| Formula | Symmetry | System | Method | Remark | Result |
|---|---|---|---|---|---|
| ordered Cd0.25Hg0.75Te | Pm-3m, #221 | - | DFT (PBE) | doubtful: it includes the strain energy of another functional's geometry | E_mix (ref. CdTe and HgTe, both Fm-3m) 0.708 meV per atom |
| YSc5GaN7 | Cm, #8 | S dopant on a N site (SN) (next to 6 Sc), x_S = 7.14% | DFT (PBEsol) | - | unit cell dimension a 10.68 Å; length of lattice vector b 3.218 Å; lattice constant c 9.704 Å; average distance from the impurity site to the 6 nearest atoms 2.429 Å; change in cell volume per atom 3.181 % |
| Fe2CoNi | P4/mmm, #123 | Li dopant on a Ni site (LiNi), x_Li = 12.5% | PW91 | - | density of states within about 0.4 eV of the Fermi energy 0.925 states/eV per atom; spin polarization ratio near the Fermi energy -67.65 %; total spin magnetic moment of the cell 61.43 μ_B; maximum atom-resolved spin moment 2.669 μ_B |
| RuO2 | P42/mnm | (001) surface, 10.8 Å film | DFT (PBEsol) | - | surface energy per unit area 1.98 J/m² |
| full-Heusler Co2ZrGa | Fm-3m | Pb substituting for Ga, 1 in 8 | DFT (PBEsol) | - | substitution energy 1.68 eV |
| AgCuGa2Se4 | I-4 | Zn substituting for Ag, 1 in 4 | MACE-MPA-0 (machine-learned potential) | - | substitution energy -0.56 eV |
| Sn3Ge2 | P4/mbm | - | r2SCAN meta-GGA | - | computed electronic band gap 0.00 eV |
| ordered WSe1.25S0.75 | Cm, #8 | Bi dopant on a S site (BiS) (site 1 of 3), sublattice concentration 1/6 | SevenNet-0+D3(BJ) (machine-learned potential) | - | substitution energy 2.03 eV |
| CuAu-I ordered In0.5Ga0.5As | - | neutral In vacancy (VIn), 32-atom cell, μi = μi(pure element) | DFT (PBE) | doubtful: it includes the strain energy of another functional's geometry | formation energy 2.47 eV |
| Ti4CN3 | Cmmm, #65 | - | r2SCAN meta-GGA | - | unit cell dimension a 6.033 Å; length of lattice vector b 8.526 Å; lattice constant c 3.010 Å |
| Cd2PI | R3m, #160 | - | DFT (PBEsol) | doubtful: the gap is so narrow that the bands may be crossed or inverted | computed electronic band gap 0.05 eV |
| Cs2PdI6(100) | I4/mmm, #139 | 13.3 Å thick film | r2SCAN meta-GGA | - | VBM depth below vacuum 6.17 eV |
| Si3GeSn2 | Cm, #8 | - | PET-OMAD-S (machine-learned potential) | - | heat of formation 0.09 eV per atom |
| ordered Sn0.5Ge0.5Se | P2_1/m, #11 | sheet, N = 2 layers | HSE06@PBE | - | computed electronic band gap 1.08 eV |
| Ir2NiSi6 | C2/m, #12 | - | RPBE | - | density of states within about 0.4 eV of the Fermi energy 0.262 states/eV per atom |
| Ti6BSi2 | P-62m, #189 | neutral Ti vacancy (VTi) (14-fold site), 27-atom cell, μi = μi(pure element) | LAK | doubtful: it includes the strain energy of another functional's geometry | formation energy 3.98 eV |